Simulation summary

With rev-vdW-DF2, we obtain for Pt₃S₂Se₄ [C2/m, no. 12] (-2.4% uniaxial strain along [010]) a V/N of 20.1 Å³ per atom.
Calculations on Ni₆In₂BiSb [Pmm2, no. 25] (-1% biaxial strain in the (100) plane) with DFT (r2SCAN) yield a V/N of 15.7 Å³ per atom.